HSE06 hybrid DFT run on rhombohedral calcium magnesium dioxide (R-3m) finished: computed least direct gap = 6.12 eV
DFT (PBE) run on rhombohedral YIn3Cl6 (R3) finished: computed least direct gap = 3.62 eV
HSE06 hybrid DFT run on tetragonal RbKO (P4/nmm) finished: computed least direct gap = 3.21 eV
HSE06 hybrid DFT run on triclinic ScB2CO6 (P1) finished: computed least direct gap = 4.79 eV
HSE06 hybrid DFT run on tetragonal BaAu2F4 (P4/mmm) finished: computed least direct gap = 2.54 eV
HSE06 hybrid DFT run on monoclinic TlRhZrS4 (C2/c) finished: computed least direct gap = 1.50 eV
r2SCANh run on sulvanite copper niobium sulfide (P-43m) finished: computed least direct gap = 2.96 eV, density = 4.11 g/cm³, energy above competing phases = -78 meV/atom
r2SCAN+rVV10 run on CuFeSe2 (I-42d) finished: computed least direct gap = 0.63 eV
HSE06+D3 run on rutile platinic oxide finished: computed least direct gap = 0.74 eV, density = 11.95 g/cm³, energy above competing phases = 16 meV/atom; vs measured: PtO2 (phase not stated): density = 10200 kg/m³ (298 K)
HSE06 hybrid DFT run on trigonal CsMnIO6 (P312) finished: computed least direct gap = 4.16 eV
r2SCANh run on tetragonal magnesium indium telluride (I-4) finished: computed least direct gap = 2.22 eV, computed band gap with spin-orbit coupling = 1.94 eV, density = 5.04 g/cm³, energy above competing phases = -12 meV/atom; vs measured: MgIn2Te4 (β-Cu2HgI4 type, I-42m): density = 5.39 g/cm³
r2SCANh run on ZnAlAsTe (Pmn21) finished: computed least direct gap = 2.23 eV, density = 4.81 g/cm³
HSE06 hybrid DFT run on monoclinic rubidium tetrabromoaurate(III) (C2/c) finished: computed least direct gap = 2.49 eV
HSE06 hybrid DFT run on BaH2 (P4/nmm) finished: computed least direct gap = 4.40 eV
HSE06 hybrid DFT run on monoclinic GdBi2I4Br (P21/m) finished: computed least direct gap = 1.78 eV
HSE06 hybrid DFT run on trigonal K2NaAg3(CN)6 (P-31m) finished: computed least direct gap = 3.68 eV